r2SCAN gives CaIr$_3$P$_2$ [C2/m, No. 12] an absorption cross section per particle volume (C$_{abs}$/V) for a small sphere immersed in water, 400 to 700 nm of 12 μm²/μm³ and an absorption cross section per particle volume (C$_{abs}$/V) for a small sphere immersed in water, 700 to 1350 nm of 4.5 μm²/μm³.

r2SCAN gives Rh$_4$GeSb$_3$ [Pm, No. 6] an absorption cross section per particle volume (C$_{abs}$/V) for a small sphere immersed in water, 400 to 700 nm of 12 μm²/μm³ and an absorption cross section per particle volume (C$_{abs}$/V) for a small sphere immersed in water, 700 to 1350 nm of 3.8 μm²/μm³.

r2SCAN gives Na15Pb4 [I-43d] an absorption cross section per particle volume (C$_{abs}$/V) for a small sphere immersed in water, 400 to 700 nm of 25 μm²/μm³ and an absorption cross section per particle volume (C$_{abs}$/V) for a small sphere immersed in water, 700 to 1350 nm of 5.0 μm²/μm³.

r2SCAN gives Pd$_2$BiTe [Pbcm, No. 57] an absorption cross section per particle volume (C$_{abs}$/V) for a small sphere immersed in water, 400 to 700 nm of 23 μm²/μm³ and an absorption cross section per particle volume (C$_{abs}$/V) for a small sphere immersed in water, 700 to 1350 nm of 3.0 μm²/μm³.

r2SCAN gives Sr$_2$NiP$_2$ [C2/m, No. 12] an absorption cross section per particle volume (C$_{abs}$/V) for a small sphere immersed in water, 400 to 700 nm of 17 μm²/μm³ and an absorption cross section per particle volume (C$_{abs}$/V) for a small sphere immersed in water, 700 to 1350 nm of 7.8 μm²/μm³.

r2SCAN gives BaRhCuSb$_2$ [P4/nmm, No. 129] an absorption cross section per particle volume (C$_{abs}$/V) for a small sphere immersed in water, 400 to 700 nm of 21 μm²/μm³ and an absorption cross section per particle volume (C$_{abs}$/V) for a small sphere immersed in water, 700 to 1350 nm of 10 μm²/μm³.

r2SCAN gives SrIr3Sn2 [P6/mmm] an absorption cross section per particle volume (C$_{abs}$/V) for a small sphere immersed in water, 400 to 700 nm of 23 μm²/μm³ and an absorption cross section per particle volume (C$_{abs}$/V) for a small sphere immersed in water, 700 to 1350 nm of 4.9 μm²/μm³.

r2SCAN predicts that Sc$_8$CN$_3$ [R$\bar{3}$m, No. 166] has an absorption cross section per particle volume (C$_{abs}$/V) for a small sphere immersed in water, 400 to 700 nm of 24 μm²/μm³ and an absorption cross section per particle volume (C$_{abs}$/V) for a small sphere immersed in water, 700 to 1350 nm of 8.2 μm²/μm³.